aqueous [SnF4(H2O)2], octahedral, singlet by ωB97M-V/SMD//B3LYP-D4 with no outer waters => minimum tin–fluorine Wiberg bond index 0.51, WBI_max(Sn–F) 0.52, Wiberg bond order between Sn and coordinated water 0.34